Simulation summary

Q: What does B2GP-PLYP-D3(BJ)//ωB97X-D3(BJ) give for the gas-phase dissociative electron attachment e⁻ + HfCp2H2 → HfCpH2⁻ + Cp (remark: not checked against measurements; a ground state's spin is unsure)?
A: The thermochemical threshold at 0 K is 4.65 eV.